Simulation summary

amorphous InGaZnO4 of low density (4.75 g/cm³), In atom (neighbours O at 2.10, 2.10, 2.10, 2.21 and 2.35 Å; H at 2.28 Å; nearest metal Ga at 2.96 Å; 2.28 Å from the defect) at an O vacancy holding two H (charge +1; as two H on metals; the missing O was bonded to 2 In and 1 Ga; nearest metals Ga at 1.7 Å, In at 2.0 Å, In at 2.4 Å, Ga at 3.3 Å and Zn at 3.9 Å); HSE06 on r2SCAN geometries (remark: a learned potential made the glass; the structure isn't a minimum in HSE06; this form is never the stable one in HSE06); s contribution to the local spin moment in the PAW sphere -0.006 electrons; α minus β p-electron population in the atom's PAW sphere -0.002 electrons; n$_d$↑ − n$_d$↓ in the atom's PAW sphere 0.004 electrons